DFT results

* Hf<sub>5</sub>NbC<sub>6</sub> (space group P-3m1), neutral V<sub>Hf</sub> center (site 3 of 3), 48-atom cell: optB88-vdW density of states within about 0.4 eV of the Fermi level 0.218 states/eV per atom
* EuCo<sub>9</sub>Si<sub>2</sub> (space group I4<sub>1</sub>/amd): PBEsol (remark: doubtful) density of states within about 0.4 eV of the Fermi level 1.642 states/eV per atom, spin polarisation near the Fermi level -1.96 %
* RuCuAl<sub>4</sub> (space group R-3m), neutral V<sub>Ru</sub> center, 24-atom cell: rev-vdW-DF2 density of states within about 0.4 eV of the Fermi level 0.391 states/eV per atom
* PtPdSi<sub>2</sub> (space group Pmc2<sub>1</sub>), Sn<sub>Si</sub> center (next to 2 Pd, 4 Pt and 2 Si), under +2.4% of biaxial strain in the (010) plane (on the ordered crystal's own axes), 25% Sn: PBE density of states within about 0.4 eV of the Fermi level 0.282 states/eV per atom
* Ag<sub>2</sub>CuSn (space group Pmm2): r2SCAN density of states within about 0.4 eV of the Fermi level 0.256 states/eV per atom
* ordered Ta<sub>0.5</sub>Nb<sub>0.5</sub>C (space group P-6m2), W<sub>Nb</sub> center, 1 in 9: LDA density of states within about 0.4 eV of the Fermi level 0.701 states/eV per atom
* ordered Hf<sub>0.5</sub>Zr<sub>1.5</sub>NbN<sub>3</sub> (space group P-6m2), Sn<sub>Zr</sub> center (site 1 of 2), 16.7% Sn: r²SCAN+D3(BJ)-ATM density of states within about 0.4 eV of the Fermi level 0.315 states/eV per atom
* Hf2TiNb3N6 (space group P3m1), C substituting for N (site 1 of 6), 1 in 24: PBE density of states within about 0.4 eV of the Fermi level 0.318 states/eV per atom
* Ti<sub>3</sub>HfCN<sub>3</sub> (space group P4/mmm): LDA density of states within about 0.4 eV of the Fermi level 0.389 states/eV per atom
* ordered TiSi<sub>0.75</sub>Ge<sub>0.25</sub> (space group Fmmm), Sb<sub>Ge</sub> center, 1 in 4: WC density of states within about 0.4 eV of the Fermi level 0.663 states/eV per atom
* LaPd<sub>2</sub>AsP (space group I4mm): r2SCAN density of states within about 0.4 eV of the Fermi level 0.303 states/eV per atom, energy of mixing from LaPd2As2 and LaPd2P2 in the I4/mmm structure -0.356 meV/atom
* TiNbN<sub>2</sub> (space group P-6m2): PBE density of states within about 0.4 eV of the Fermi level 0.452 states/eV per atom